First-principles data

ScInGa2Se6 (space group P-3m1, No. 164); r²SCAN; near-Fermi-level density of states (DOS, window half-width ≈ 0.4 eV): 0.328 states/eV per atom
Ru3RhAl4 (space group Im-3m), neutral Ru vacancy, 32-atom cell; rSCAN; near-Fermi-level density of states (DOS, window half-width ≈ 0.4 eV): 0.554 states/eV per atom